{"formula": "hexagonal HfB2 (hafnium diboride)", "sg": "P6/mmm, no. 191", "case": "neutral B-site vacancy (VB), removed B referred to the pure element", "xc": "r2SCAN+rVV10 on rescaled r2SCAN geometries", "remark": "not checked against measurements", "formation energy [eV]": 2.96}